Computed values

harmonic transition-state theory on RPBE//rev-vdW-DF2 run on *Al(C2H5)3 → *Al(C2H5)2 + *C2H5 on the Al-terminated (110) facet of Al3Ta (remark: it probably has a faster way to split; an earlier saddle may be higher) finished: log10(k1/s⁻¹), forward step, T = 200 °C = 13.0, log10(k1/s⁻¹), forward step, T = 300 °C = 13.1, log10(k1/s⁻¹), forward step, T = 400 °C = 13.1, log10 of the reverse rate coefficient in s⁻¹ per surface site at 300 °C, for unit coverages of the reacting species = 9.3, log10 of the probability of reaction per surface impingement from the gas at 300 °C = -6.0
r2SCAN with spin–orbit coupling run on Heusler Pd2ZrAl (Fm-3m), r2SCAN structure (remark: the lattice has imaginary phonons at 295 K in one or more functionals) finished: Sharvin conductance per unit area through the (001) plane = 0.598 ×10¹⁵ S/m², Sharvin conductance per unit area through the (110) plane = 0.663 ×10¹⁵ S/m², Sharvin conductance per unit area through the (111) plane = 0.713 ×10¹⁵ S/m²